Formula & Symmetry & Case & Functional & Remark & γ$_{surf}$ [J m-2] \\
\hline
praseodymium palladium phosphide (Pr$_{2}$Pd$_{4}$P$_{3}$) & I$\bar{4}$m2, no. 119 & (114) surface & r2SCAN & - & 1.18 \\
TiTa6W5 & Amm2 & (015) surface & r2SCAN & - & 3.00 \\
Li2Pt & P6/mmm & (11-20) surface & r2SCAN & - & 0.89 \\
BaMg$_{5}$Ga$_{3}$ intermetallic & Cmcm, no. 63 & (001) surface & r2SCAN & perhaps lowered by a distortion & 0.78 \\
Zr$_{2}$Ni$_{2}$Cu intermetallic & Immm, no. 71 & (101) surface, NM calculation & r2SCAN & - & 1.99 \\
CaLa2Sb2 & P4/mbm & (201) surface & r2SCAN+rVV10 & - & 0.95 \\
bismuth iridium sulfide (BiIrS) & P2$_{1}$3, no. 198 & (100) surface & r2SCAN & - & 0.99 \\
La4O4Se2S & Amm2 & (302) surface & r2SCAN & may be polar & 0.75 \\
Fe13Ge2 & C2/m & (001) surface & r2SCAN & - & 2.12 \\
La$_{3}$B$_{2}$N$_{4}$ & Immm, no. 71 & (100) surface & r2SCAN & - & 1.23 \\
yttrium indium oxide & I2$_{1}$2$_{1}$2$_{1}$, no. 24 & (010) surface & r2SCAN & - & 2.05 \\
Pt$_{2}$MnAl intermetallic & I4/mmm, no. 139 & (112) surface & r2SCAN & - & 1.49 \\
Ag$_{2}$HgSiTe$_{2}$Se$_{2}$ & C2, no. 5 & (20$\bar{1}$) surface & r2SCAN & - & 0.26 \\
Sr6HfO8 & Fm-3m & (100) surface & r2SCAN & - & 0.66 \\
double perovskite NaLa$_{2}$TaO$_{6}$ & - & (10$\bar{2}$) surface & r2SCAN & - & 1.02 \\
sodium mercury sulfide (Na$_{2}$HgS$_{2}$) & P2$_{1}$/c, no. 14 & (011) surface & r2SCAN+rVV10 & - & 0.38 \\
titanium platinum carbide (Ti$_{3}$PtC$_{2}$) & P6$_{3}$/mmc, no. 194 & (10$\bar{1}$2) surface & r2SCAN & - & 2.18 \\
Hf$_{3}$MoZn$_{2}$ intermetallic & P$\bar{3}$m1, no. 164 & (10$\bar{1}$3) surface & r2SCAN & - & 2.20 \\
titanium monosulfide & P$\bar{6}$m2, no. 187 & (11$\bar{2}$2) surface & r2SCAN & - & 1.62 \\
yttrium nickel zinc silicide (Y$_{2}$Ni$_{4}$ZnSi$_{3}$) & P$\bar{4}$m2, no. 115 & (103) surface, NM calculation & r2SCAN & - & 1.68 \\
MnGaAl$_{2}$ intermetallic & P4$_{2}$/mnm, no. 136 & (212) surface & r2SCAN & - & 1.41 \\
Zr$_{5}$AlSn$_{2}$ intermetallic & I4/mcm, no. 140 & (101) surface & r2SCAN & - & 1.66 \\
PrAu2In4 & Pnma & (301) surface & r2SCAN & - & 0.81 \\
Ba$_{2}$OTe & P4/nmm, no. 129 & (110) surface & r2SCAN+rVV10 & - & 0.36 \\